Simulation summary

## Sc3CrC3 (Cmcm)
DFT-PBEsol results
ρ: 4.07 g cm⁻³
energy relative to competing phases: 52 meV per atom
N(EF): 0.63 per eV per atom